According to rev-vdW-DF2, the elementary step CH2CH* + * → CH2* + CH* on Ru(10-15) has a C–C separation in the transition state of the bond undergoing scission of 2.05 Å, a TS imaginary mode frequency with a frozen slab (absolute value) of 374 cm⁻¹, a Bader charge on the adsorbate in the transition state (net) of -0.61 e and a zero-point energy correction to the forward activation energy of 0.02 eV.